Si-terminated MnP-type RhSi(011) with Mo substituted for one Rh atom 0.5 Å below the surface, axes b < a < c by rev-vdW-DF2 (remark: this method missed its lab check on pure metals) → substitution energy E_sub (Mo on the Rh site, elemental solid reference states) 2.21 eV, E_segr from a like site at 3.3 Å depth to this site (negative if exothermic) 0.28 eV
dissociation of adsorbed NO into adsorbed N and adsorbed O on the Si-terminated (111) surface of C54 TiSi2 by harmonic transition-state theory on rev-vdW-DF2 (remark: this method missed its lab check on barriers) → 200 °C forward rate constant, log10(k/s⁻¹) 12.7, 300 °C forward rate constant, log10(k/s⁻¹) 12.8, 400 °C forward rate constant, log10(k/s⁻¹) 12.9, log10 of the site-normalized backward rate constant in s⁻¹ at unit coverages, 300 °C -14.1
fluorosilicate glass (SiOF) with 7 atomic percent fluorine (model composition Si36F8O68), one N2 molecule, at one cell's bottleneck, centred 2.49 Å from the nearest atom of the undisturbed glass, closest contact N to F 2.69 Å by r2SCAN+rVV10 (remark: the glass is a bond-switching model) → diffusion jump length λ 3.8 angstrom, largest net atomic displacement in the glass network on barrier crossing 0.7 angstrom, hopping barrier for that one jump from its shallower minimum, using coarser settings 0.10 eV, activation energy for that single hop out of the deeper well (coarser computational settings) 0.23 eV
amorphous SiO2 surface bearing 4.1 OH groups per nm², ZrCl4 adsorbed, 1.45 nm² cell, gas at 10 Pa by transition-state theory on optB88-vdW//r2SCAN+rVV10 (remark: not checked against measurements; one patch of a glass that a learned potential made; the slab has a lower form) → log10 θeq of the intact molecule at 250 °C, neglecting reactions -1.9